## γ-GaSe in R3m, no. 160, 2D slab, thickness 1 layer
HSE06@PBE results
electron affinity (EA): 3.43 eV
experiment: GaSe (phase not stated): electron affinity 3.35 eV